First-principles data

InPd$_7$ [I4/mmm, No. 139], -3% [001] uniaxial strain by DFT (PBEsol) (remark: doubtful) => E(ε) − E(0) 3.609 meV/atom
Zr8V [I4/mmm], -1.5% biaxial strain in the (001) plane by DFT (PBEsol) (remark: doubtful) => E(ε) − E(0) 2.533 meV/atom